In4AlN3P2 (R3m), (11-20) surface, 7.3 Å film by HSE (remark: doubtful: it includes the strain energy of another functional's geometry) → surface energy 0.36 J/m²
(100)-oriented ScAsS surface (P4/nmm), thickness t = 5.5 Å by GGA-PBEsol → surface energy 1.28 J/m²
YPtAg (Cmcm), (010) surface, 14.3 Å film by GGA-PBEsol → surface energy 1.58 J/m²
(10-10)-oriented MgHfSn2 surface (R-3m), thickness t = 5.7 Å by r2SCAN+SOC (remark: doubtful: it includes the strain energy of another functional's geometry) → surface energy 0.86 J/m²
(001)-oriented Zr5Te4 surface (I4/m), thickness t = 3.8 Å by SevenNet-l3i5 (machine-learned potential) → surface energy 0.88 J/m²
(100)-oriented Pt7Sn3 surface (C2/m), thickness t = 15.2 Å by r²SCAN (remark: doubtful: it includes the strain energy of another functional's geometry) → surface energy 0.95 J/m²
(010)-oriented Bi3AsSe3 surface (P21/m), thickness t = 10.5 Å by vdW-DF3-opt1 (remark: doubtful: it includes the strain energy of another functional's geometry) → surface energy 0.55 J/m²
(100)-oriented BiInSe3 surface (Pnma), thickness t = 4.9 Å by PBEsol+D3(BJ) (remark: doubtful: it includes the strain energy of another functional's geometry) → surface energy 0.53 J/m²
Y2Pt6Si (C2/m), (110) surface, 9.5 Å film by HSE (remark: doubtful: it includes the strain energy of another functional's geometry) → surface energy 1.86 J/m²
(110)-oriented LiCu2Si surface (Fm-3m), thickness t = 4.0 Å by rMS-RPBEl (remark: doubtful: it includes the strain energy of another functional's geometry) → surface energy 0.82 J/m²
(100)-oriented IrPt3 surface (P4/nmm), thickness t = 6.9 Å by GGA-PBEsol → surface energy 2.51 J/m²
FrPbCO3F (P-6m2), (11-20) surface, 13.5 Å film by MS-B86bl (remark: doubtful: it includes the strain energy of another functional's geometry) → surface energy 0.05 J/m²
(010)-oriented RhAsTe surface (Pca21), thickness t = 12.3 Å by GGA-PBEsol → surface energy 0.89 J/m²
W3B2 (P4/mbm), (101) surface, 8.4 Å film by GGA-PBEsol → surface energy 3.67 J/m²
(100)-oriented AuTlS2 surface (P4/mbm), thickness t = 7.4 Å by HSE → surface energy 0.10 J/m²
(110)-oriented Ti3MoSi4 surface (Cmc21), thickness t = 11.7 Å by BLYP (remark: doubtful: it includes the strain energy of another functional's geometry) → surface energy 1.37 J/m²
(001)-oriented ScHfNi surface (Pnma), thickness t = 3.8 Å by PET-OMat-S (machine-learned potential) → surface energy 1.37 J/m²
(110)-oriented Rh2Sn surface (Pnma), thickness t = 10.0 Å by HSE12 (remark: doubtful: it includes the strain energy of another functional's geometry) → surface energy 1.82 J/m²
(100)-oriented Cs2PbF2Cl2 surface (I4/mmm), thickness t = 7.3 Å by r2SCAN+SOC (remark: doubtful: it includes the strain energy of another functional's geometry) → surface energy 0.24 J/m²
CeRuSn (C2/m), (001) surface, 9.6 Å film by SevenNet-l3i5 (machine-learned potential) → surface energy 0.90 J/m²
CaZnPH (P63mc), (11-20) surface, 4.0 Å film by BLYP (remark: doubtful: it includes the strain energy of another functional's geometry) → surface energy 0.55 J/m²
SrTiO3 (R-3), (11-20) surface, 5.4 Å film by r²SCAN → surface energy 0.70 J/m²
(100)-oriented LaCu2 surface (I41/amd), thickness t = 11.9 Å by HSE (remark: doubtful: it includes the strain energy of another functional's geometry) → surface energy 1.01 J/m²
(001)-oriented antiferroelectric sodium cyanide surface, thickness t = 9.7 Å by GGA-PBEsol → surface energy 0.48 J/m²
(110)-oriented Fe5Pt4Ni surface (Pmmm), thickness t = 8.6 Å by optPBE-vdW (remark: doubtful: it includes the strain energy of another functional's geometry) → surface energy 1.88 J/m²
HfSe (I41md), (100) surface, 8.8 Å film by PET-MAD-S 1.6+D3(BJ) (machine-learned potential) → surface energy 1.67 J/m²
(101)-oriented Hf3Ru2Ir surface (P4/mmm), thickness t = 9.2 Å by PET-OMat-S (machine-learned potential) → surface energy 2.25 J/m²
(100)-oriented Ba3Pd4Zn4 surface (I-43m), thickness t = 7.9 Å by r2SCAN+SOC → surface energy 0.84 J/m²
Cu3Ge (Pm-3m), (311) surface, 6.6 Å film by GGA-PBEsol → surface energy 1.39 J/m²
(110)-oriented RbKS surface (Pnma), thickness t = 10.6 Å by N12-SX (remark: doubtful: it includes the strain energy of another functional's geometry) → surface energy 0.32 J/m²
(101)-oriented LuPb2 surface (I4/mmm), thickness t = 10.9 Å by r²SCAN → surface energy 0.66 J/m²
(010)-oriented Mg5Rh6Te surface (Cmmm), thickness t = 19.7 Å by r²SCAN → surface energy 1.76 J/m²